DFT results

Within r²SCAN, Ni substituting for Cr in Ta3Nb2CrC6 (P3m1) (1 in 4) is found to have a lattice constant a of 3.151 Å, a lattice constant c of 15.15 Å, a mean distance from the doped site to its 6 nearest neighbours of 2.172 Å and a change in volume per atom of -0.026 %.
Within r²SCAN, Bi-site Sn (SnBi) in a sheet of BiGeSbTe₄ (1 in 4) is found to have a lattice constant a of 4.291 Å, a lattice constant b of 7.461 Å, a height between the outermost atoms of 10.94 Å, a mean distance from the doped site to its 6 nearest neighbours of 3.100 Å and a change in area per atom of -0.498 %.
Within PBEsol, Al substituting for Ni in BaNiO₃ (P6₃mc) (1 in 6) is found to have a lattice constant a of 5.588 Å, a lattice constant c of 4.785 Å, a mean distance from the doped site to its 6 nearest neighbours of 1.910 Å and a change in volume per atom of -0.092 %.
Ba2YO3F (P4/nmm) was studied in r²SCAN, where its lattice constant a equals 4.367 Å and its lattice constant c equals 13.66 Å.
Cu substituting for Zn in CdZnTe2 (R3m) (1 in 7) was studied in r²SCAN, where its lattice constant a equals 4.446 Å, its lattice constant c equals 22.05 Å, its mean distance from the doped site to its 4 nearest neighbours equals 2.610 Å and its change in volume per atom equals -1.162 %.
Within PBEsol, tetragonal Fe$_4$Pt$_5$Ni$_4$ (I4/m) is found to have a lattice constant a of 9.462 Å, a lattice constant c of 3.689 Å, a density of 14.41 g/cm³, a mean distance to the nearest neighbour of 2.514 Å and a shortest distance between two atoms of 2.493 Å.
The Co$_{\mathrm{Rh}}$ defect (10-fold site) in hexagonal YRh$_4$Ga$_6$ (P$\bar{6}$m2) (1 in 12) was studied in r²SCAN, where its lattice constant a equals 7.301 Å, its lattice constant c equals 3.789 Å, its mean distance from the doped site to its 10 nearest neighbours equals 2.650 Å and its change in volume per atom equals -1.067 %.
Within r²SCAN, tetragonal Ca$_3$CuN$_2$S (P4/mmm) is found to have a lattice constant a of 3.726 Å, a lattice constant c of 8.999 Å, a density of 3.240 g/cm³, a mean distance to the nearest neighbour of 2.274 Å and a mean distance from S to its 6 nearest neighbours of 2.654 Å.
Within r²SCAN, GeSiC3 (Imm2) is found to have a lattice constant a of 2.802 Å, a lattice constant b of 16.17 Å, a lattice constant c of 4.395 Å, a density of 4.561 g/cm³, a mean distance to the nearest neighbour of 1.737 Å and a mean distance from Si to its 4 nearest neighbours of 1.869 Å.
The Ga$_{\mathrm{Cd}}$ defect (site 3 of 3) in rhombohedral Cd$_7$S$_4$Se$_3$ (R3) (1 in 14) was studied in r²SCAN, where its lattice constant a equals 10.39 Å, its lattice constant c equals 9.613 Å, its mean distance from the doped site to its 6 nearest neighbours equals 2.684 Å and its change in volume per atom equals -0.506 %.
The Mn$_{\mathrm{Cr}}$ defect in trigonal RbMgCrF$_6$ (P312) (1 in 6) was studied in r²SCAN, where its lattice constant a equals 5.224 Å, its lattice constant c equals 6.107 Å, its mean distance from the doped site to its 6 nearest neighbours equals 1.940 Å and its change in volume per atom equals 0.204 %.
orthorhombic Hf$_2$ZrCoCu$_2$Al$_3$ (Amm2) was studied in r²SCAN, where its lattice constant a equals 4.009 Å, its lattice constant b equals 11.18 Å, its lattice constant c equals 6.400 Å, its density equals 8.281 g/cm³, its mean distance to the nearest neighbour equals 2.531 Å and its shortest distance between two atoms equals 2.481 Å.